Computed values

compound  space group  case  functional  density of states within about 0.4 eV of the Fermi level [states/eV per atom]
W5GeSi9  I4mm  Nb substituting for W (site 1 of 5), 10% Nb  PBEsol  0.185